Calculated properties

formula	space group	case	theory	remark	surface energy [J m-2]	measured
Fe2Co	I4/mmm	(110) surface, 5.9 Å film	HSE06	doubtful: it includes the strain energy of another functional's geometry	2.56	-
Co2P2Zr	I4/mmm, no. 139	(100) facet, film thickness 3.7 Å	MACE-MPA-0 (machine-learned potential)	-	1.71	-
Al2MnWO8	Cmmm	(010) surface, 9.7 Å film	PBEsol	-	0.42	-
Ir4RuW5	P4/mmm, no. 123	(110) facet, film thickness 7.8 Å	PBEsol	-	3.79	-
CdO	P6_3/mmc, no. 194	(0001) facet, film thickness 11.8 Å	HSE06	-	0.49	CdO (Fm-3m): mean surface energy = 0.5 J/m² (rough surface enthalpy from heat of dissolution of powder, heat of solution calorimetry)
IrPdSr4	C2/c, no. 15	(001) facet, film thickness 9.6 Å	r2SCAN+SOC	doubtful: it includes the strain energy of another functional's geometry	0.46	-
Ge2LaRu2	I4/mmm, no. 139	(100) facet, film thickness 6.4 Å	PBEsol	-	1.97	-
kotulskite (PdTe)	-	(11-20) facet, film thickness 8.3 Å	HSE06	doubtful: it includes the strain energy of another functional's geometry	0.45	-
CuAl2-type BCr2	-	(100) facet, film thickness 7.6 Å	PBEsol	-	4.70	-
KRbS	Pnma, no. 62	(100) facet, film thickness 12.2 Å	PBEsol	-	0.25	-
Hf2N4NbZr	R-3m, no. 166	(11-20) facet, film thickness 4.7 Å	PET-OMat-S (machine-learned potential)	-	2.33	-
Hf2Ru	P4/mmm	(101) surface, 12.3 Å film	HSEsol	doubtful: it includes the strain energy of another functional's geometry	2.54	-
YCoSi	P4/nmm	(100) surface, 9.8 Å film	r2SCAN+rVV10	-	1.88	-
FeGeNb	Pnma, no. 62	(100) facet, film thickness 12.5 Å	r2SCAN	-	2.65	-
Ir2La5Zn5	C2/m, no. 12	(100) facet, film thickness 5.7 Å	r2SCAN+D3(BJ)-ATM	-	1.09	-
CuPt-ordered InP0.5As0.5	R3m, no. 160	(11-20) facet, film thickness 6.3 Å	WC	doubtful: it includes the strain energy of another functional's geometry	0.66	-
AuPdV	I4mm, no. 107	(110) facet, film thickness 13.6 Å	r2SCAN+D3(BJ)	doubtful: it includes the strain energy of another functional's geometry	1.88	-
AlH4Li	I4_1/a, no. 88	(001) facet, film thickness 13.0 Å	PBEsol+D3(BJ)	doubtful: it includes the strain energy of another functional's geometry	0.45	-
CaZnPH	R-3m	(11-20) surface, 6.0 Å film	PBEsol	-	0.85	-
CrIr5	Cmmm, no. 65	(010) facet, film thickness 5.7 Å	r2SCAN	doubtful: it includes the strain energy of another functional's geometry	2.90	-
IrGeSe	P21	(100) surface, 11.2 Å film	OFR2	doubtful: it includes the strain energy of another functional's geometry	1.01	-
Au2SnSrZn	I-4m2, no. 119	(100) facet, film thickness 11.0 Å	LDA	doubtful: it includes the strain energy of another functional's geometry	0.92	-
YbNi4P2	P42/mnm	(001) surface, 7.1 Å film	HSE06	doubtful: it includes the strain energy of another functional's geometry	1.78	-
As4BiLa5	R-3m, no. 166	(11-20) facet, film thickness 8.7 Å	r2SCAN	-	1.08	-